At the level of a mean-field microkinetic model on rev-vdW-DF2 (worse than guessing on published processes), thermal atomic layer deposition of iridium from [Ir(C2H4)2(acac)] and B2H6 on the Ir(211) surface (doses: 10 Pa for 2 s then 100 Pa for 10 s, with 5 s purges, acac: acetylacetonate) (remark: this model missed its lab check; every site acts as a step edge in the model; the model has no sink for the precursor's carbon, so any that stays limits growth; saturation is unsure, as dense layers rebuild the surface; no growth of Ir, with solid B favoured; that may be false, as this functional puts deposition too far uphill) shows a net Ir growth per cycle at 200 °C of 0.00 atoms/nm², a net Ir growth per cycle at 300 °C of 0.00 atoms/nm² and a net Ir growth per cycle at 400 °C of 0.00 atoms/nm². At the hybrid DFT (HSE06) level, interstitial O near the a-HfO2/a-InGaZn4O7 interface (in amorphous InGaZn4O7, 5.1 Å from interface 2, coordinated by 2 Ga and 2 Zn in charge state 0 and by 2 Ga and 2 Zn in charge state -2) (remark: one site in one model; the glass itself may hold the carrier; the defect moves or rebonds away from this site; this method missed its lab check) shows a 0/-2 CTL referenced to the VBM of amorphous InGaZn4O7 of 1.73 eV, a CTL (0/-2) depth below the a-InGaZn4O7 CBM of 0.74 eV, a 0/-2 CTL referenced to the VBM of amorphous HfO2 of 1.76 eV and a CTL (0/-2) depth below the a-HfO2 CBM of 3.79 eV. According to DD-PBE0 on HSE06 geometries, La on Hf's site next to interstitial Li in monoclinic HfO2 (space group P21/c) (charge +1, spin 1/2, about C1 symmetry, nucleus: La with 7 O at 2.23 to 2.47 Å, part of the defect, 4.44 Å from the atom with the most spin) has a net spin within the atom's Voronoi cell of 0.012 electrons. At the r2SCAN+rVV10 level, tetragonal P42/nmc ZrO2 with Na substituting 6.25% of the cation sites and charge-compensating vacancies on 4.69% of the O sites (zero stress, one Zr30Na2O61 special quasirandom structure (SQS)) (remark: this method missed its lab check) shows a direction-averaged clamped-strain static permittivity of 34.6, a lowest principal low-frequency permittivity at constant strain, electronic plus ionic of 22.6, an intermediate principal value of the clamped static dielectric tensor of 38.7 and a highest principal component of the static clamped-strain permittivity of 42.6. According to HISS, C on O's site next to interstitial K in α-quartz SiO2 (space group P3221) (net spin 1 μB at charge 0 and 0 μB at charge -1) (remark: such values missed their lab check) has a vertical PL energy, conduction band electron captured by the defect at q = 0 of 2.73 eV, a vertical absorption energy for exciting an electron from the defect at charge -1 to the conduction band of 5.21 eV, an Eem for hole capture at q = -1 (vertical, if radiative) of 3.77 eV and a vertical photoionization energy for hole emission from charge state 0 of 6.24 eV. According to DD-PBE0 on HSE06 geometries, a carbon–vacancy defect pair (C_N–Va_N) in h-BN (space group P63/mmc, No. 194) (at the measured lattice, charge +1, spin 1/2, about Cs symmetry, nucleus: C with 3 B at 1.51 to 1.54 Å, part of the defect and with the most spin) has an isotropic ¹³C hyperfine coupling constant of 33.4 MHz, a b(¹³C) (where A∥ = a + 2b) of 54.1 MHz and a net spin within the atom's Voronoi cell of 0.602 electrons. According to DFT (r2SCAN), interstitial N next to interstitial N in wurtzite GaN (space group P63mc) (charge 0, C1 symmetry, local vibrational mode: the 6th highest of 7 found about its light atoms, shared by the defect's N and N, in a phonon gap) (remark: its lab check passed, but had no case like this) has a harmonic frequency ω of 402 cm-1 and a harmonic frequency with ¹⁵N substituted for ¹⁴N at both N atoms of the defect of 395 cm-1. According to ωB97M-V/SMD//B3LYP-D4 with no outer waters, the complex formation equilibrium [Ru(C2H8N2)2(H2O)2]³⁺ + C2H8N2 ⇄ [Ru(C2H8N2)3]³⁺ + 2 H2O in aqueous medium (ligand, in any protonation state: ethylenediamine) (remark: this method missed its lab check; the method's mean absolute error on like measurements is 9.3 log units) has a log10 of the complex formation constant at 25 °C of 20.1 and a standard free energy of reaction (ΔG°_r, 25 °C) of -114.7 kJ mol⁻¹. According to hybrid DFT (HSE06), Ge on Si's site with added H near the interface of nitrided SiO2 on the polar faces of 4H-SiC (interface 1 of nitrided SiO2 on Si-face 4H-SiC (0001), 3.2 Å into the 4H-SiC) (remark: one site in one model; not checked against measurements) has a ΔE_pass (molecular H2 reference, EF at 4H-SiC midgap, negative if exothermic) of 1.72 eV. According to r2SCAN+rVV10, a bilayer of GaSe-type GaInSe2 (Se-Ga-In-Se from the bottom) on SnSe2 with its upper layer shifted 5/6 of the cell's long diagonal from AbC CbbC stacking (stacking letters from the bottom up, uppercase anions and lowercase cations, common strained lattice, AbC AccA at a shift of 1/3) (remark: not checked against measurements) has an energy relative to AbC AccA stacking of 51.43 meV per unit cell, a van der Waals gap (distance between facing atomic planes) of 3.615 Å and a Δφ (electrostatic potential in vacuum, above minus below) of -234.6 mV. According to CCSD(T)//ωB97X-D3(BJ), the gas-phase dissociative electron attachment e⁻ + Zn(SiCl3)Cl → Zn(SiCl3) + Cl⁻ (remark: not checked against measurements) has a thermochemical reaction threshold ΔE(0 K) of 1.02 eV. According to ωB97X-D3(BJ), the exchange reaction WBr5(g) + TiCl4(g) → WBr4Cl(g) + TiBrCl3(g) has a transition-state entropy at 298 K and 1 bar (relative to the separated reactants, doublet path, step 2 of 2) of -192.3 J/(mol K) and a zero-point contribution to the transition-state enthalpy (relative to the separated reactants, doublet path, step 2 of 2) of 2.5 kJ/mol.